Calculated properties

1. MgMn<sub>3</sub>O<sub>8</sub>Ti (C2/m): r²SCAN+U spacing between the uppermost valence band and the next one of like spin 0.31 eV
2. SnVF4 (C2/c): r²SCAN+U spacing between the uppermost valence band and the next one of like spin 0.04 eV
3. M-type GdO<sub>4</sub>Ta: r²SCAN spacing between the uppermost valence band and the next one of like spin 0.17 eV
4. AcO<sub>6</sub>RhTc (P312): r²SCAN spacing between the uppermost valence band and the next one of like spin 0.08 eV
5. Na2MgNiF6 (P21/c): r²SCAN+U spacing between the uppermost valence band and the next one of like spin 0.00 eV
6. Au<sub>2</sub>CuF<sub>6</sub> (C2/c): r²SCAN spacing between the uppermost valence band and the next one of like spin 0.04 eV
7. O<sub>6</sub>Sr<sub>3</sub>V (Cmc2<sub>1</sub>): r²SCAN spacing between the uppermost valence band and the next one of like spin 0.06 eV
8. clinopyroxene CaMnO<sub>6</sub>Si<sub>2</sub>: r²SCAN+U spacing between the uppermost valence band and the next one of like spin 0.02 eV
9. Ag<sub>3</sub>S<sub>4</sub>U (P2/c): r²SCAN spacing between the uppermost valence band and the next one of like spin 0.00 eV
10. BaCl<sub>6</sub>PuTl (P-31c): r²SCAN+rVV10 spacing between the uppermost valence band and the next one of like spin 0.00 eV, magnitude of the VBM offset between spin channels 1.66 eV
11. CrK<sub>3</sub>S<sub>3</sub> (C2/m): r²SCAN+rVV10 spacing between the uppermost valence band and the next one of like spin 0.05 eV
12. Rb2OsBr4F2 (C2/m): r²SCAN+rVV10 spacing between the uppermost valence band and the next one of like spin 0.45 eV
13. Br<sub>4</sub>CdCo (C222<sub>1</sub>): r²SCAN+U+rVV10 spacing between the uppermost valence band and the next one of like spin 0.01 eV
14. FeLa<sub>2</sub>MnO<sub>6</sub> (C2/m): r²SCAN+U spacing between the uppermost valence band and the next one of like spin 1.16 eV
15. Ba<sub>6</sub>O<sub>15</sub>Rh<sub>5</sub> (R32): r²SCAN spacing between the uppermost valence band and the next one of like spin 0.07 eV
16. AsKNiO<sub>4</sub> (R-3): r²SCAN+U spacing between the uppermost valence band and the next one of like spin 0.00 eV